Computed values

Compound  Case  Functional  Remark  Quadrupole coupling C_Q of ¹¹⁵In [MHz]  Field-gradient asymmetry η
a-InGaZnO₄ (cooling rate 3 K/ps)  In atom (with a share of the trapped electrons; neighbours O at 2.17, 2.18, 2.32, 2.37 and 2.44 Å; nearest metal Zn at 2.65 Å; 1.87 Å from the defect) at an O vacancy (charge 0; the missing O was bonded to 2 In, 1 Ga and 1 Zn; nearest metals Zn at 1.5 Å, In at 1.9 Å, Ga at 2.1 Å, In at 3.0 Å and Ga at 3.6 Å)  r²SCAN  such values missed their lab check, which had only other elements; a learned potential made the glass; includes a lasting rearrangement of the glass  -235  0.66